First-principles data

The initial uptake of HfCl4 after the inhibitor butyl(dimethylamino)dimethylsilane (100 Pa; a layer with a one-molecule gap in each cell wherever it stays) on uncovered W(110) vs. NH2/NH-terminated amorphous Si3N4 (4.3 and 4.3 per nm² respectively) (P_prec = 10 Pa) was studied in transition-state theory on rev-vdW-DF2//r2SCAN+rVV10 (no better than guessing on published processes) (remark: this method missed its lab check on sticking probabilities; first steps on ideal surfaces, not a film's selectivity; one patch of a glass that a learned potential made; the slab has a lower form; this approach missed its lab check on selectivity; uptake on Si3N4 may be too high; uptake on W(110) is rough), where its log10 of the uptake rate on W(110) over that on Si3N4 (150 °C) equals -1.8, its log10 of the uptake rate on W(110) over that on Si3N4 (250 °C) equals -2.3 and its log10 of the uptake rate on W(110) over that on Si3N4 (350 °C) equals -2.6.